Au3AlGa2Te6 in Cm by DFT (PBE) (remark: doubtful: it includes the strain energy of another functional's geometry) -> energy of mixing from AuGaTe2 and AuAlTe2 in the R3m structure -2.220 meV/atom